TiMnRu2 [Fm-3m] by r2SCAN -> small-sphere absorption in water over the 400–700 nm range 8.3 μm²/μm³, small-sphere absorption in water over the 700–1350 nm range 4.2 μm²/μm³
PdInGa3 intermetallic [No. 11] by r2SCAN -> small-sphere absorption in water over the 400–700 nm range 8.2 μm²/μm³, small-sphere absorption in water over the 700–1350 nm range 2.2 μm²/μm³
IrPd3Ga4 intermetallic [No. 146] by r2SCAN -> small-sphere absorption in water over the 400–700 nm range 13 μm²/μm³, small-sphere absorption in water over the 700–1350 nm range 6.0 μm²/μm³
AuY4Te2S [No. 10] by r2SCAN+rVV10 -> small-sphere absorption in water over the 400–700 nm range 19 μm²/μm³, small-sphere absorption in water over the 700–1350 nm range 12 μm²/μm³
Ga2Al [C2/m] by r2SCAN -> small-sphere absorption in water over the 400–700 nm range 3.3 μm²/μm³, small-sphere absorption in water over the 700–1350 nm range 1.1 μm²/μm³
IrZn3 [P63/mmc] by r2SCAN -> small-sphere absorption in water over the 400–700 nm range 22 μm²/μm³, small-sphere absorption in water over the 700–1350 nm range 4.5 μm²/μm³
Rh2Al9 intermetallic [No. 14] by r2SCAN -> small-sphere absorption in water over the 400–700 nm range 9.1 μm²/μm³, small-sphere absorption in water over the 700–1350 nm range 3.6 μm²/μm³
CaMgPtGa intermetallic [No. 36] by r2SCAN -> small-sphere absorption in water over the 400–700 nm range 24 μm²/μm³, small-sphere absorption in water over the 700–1350 nm range 5.1 μm²/μm³
Sc3AuZn2 [P-3m1] by r2SCAN -> small-sphere absorption in water over the 400–700 nm range 20 μm²/μm³, small-sphere absorption in water over the 700–1350 nm range 8.9 μm²/μm³
calcium nickel aluminum silicide (Ca2Ni4AlSi3) [No. 115] by r2SCAN -> small-sphere absorption in water over the 400–700 nm range 27 μm²/μm³, small-sphere absorption in water over the 700–1350 nm range 5.7 μm²/μm³
barium silicide (BaSi6) [No. 229] by r2SCAN -> small-sphere absorption in water over the 400–700 nm range 6.7 μm²/μm³, small-sphere absorption in water over the 700–1350 nm range 11 μm²/μm³
VWMn4 [F-43m] by r2SCAN -> small-sphere absorption in water over the 400–700 nm range 8.8 μm²/μm³, small-sphere absorption in water over the 700–1350 nm range 3.2 μm²/μm³
Ta2V3Sn intermetallic [No. 194] by r2SCAN -> small-sphere absorption in water over the 400–700 nm range 13 μm²/μm³, small-sphere absorption in water over the 700–1350 nm range 4.1 μm²/μm³
CuAg9 intermetallic [No. 65] by r2SCAN -> small-sphere absorption in water over the 400–700 nm range 50 μm²/μm³, small-sphere absorption in water over the 700–1350 nm range 0.38 μm²/μm³
Y8P4S3 [No. 12] by r2SCAN -> small-sphere absorption in water over the 400–700 nm range 19 μm²/μm³, small-sphere absorption in water over the 700–1350 nm range 15 μm²/μm³
WMo14Al intermetallic [No. 123] by r2SCAN -> small-sphere absorption in water over the 400–700 nm range 9.2 μm²/μm³, small-sphere absorption in water over the 700–1350 nm range 3.2 μm²/μm³